Task: estimate the DFT (r2SCAN) result for Ag.
Answer: lattice constant a 4.104 Å, density 10.36 g/cm³, mean distance to the nearest neighbour 2.902 Å and mean distance from Ag to its 12 nearest neighbours 2.902 Å
In experiments on Ag (Fm-3m), a = 4.09 Å (fcc) and the density is 10.5 g/cm³ (pure).

Task: estimate the DFT (r2SCAN) result for galena (PbS) in Fm-3m.
Answer: lattice constant a 5.975 Å, density 7.452 g/cm³, mean distance to the nearest neighbour 2.987 Å and mean distance from Pb to its 6 nearest neighbours 2.987 Å
As measured, it has a = 5.936 Å (galena) and a density of 7.597 g/cm³.